DFT results

* tetragonal MoMnCo₂ (P4/mmm): r2SCAN nearest-neighbour Mn–Co distance 2.55 Å, nearest-neighbour Mo–Co distance 2.55 Å